DFT results

SevenNet-0 (machine-learned potential) gives Hf₂RhAu₃ (P4mm) (+1% uniaxial strain along [110], other dimensions held) a lowest Γ-point phonon frequency excluding acoustic modes (imaginary reported as negative) of 44.88 cm⁻¹.

LDA gives HfAl₃ (Pm3̄m) (at 12 GPa) a lowest Γ-point phonon frequency excluding acoustic modes (imaginary reported as negative) of 230.9 cm⁻¹.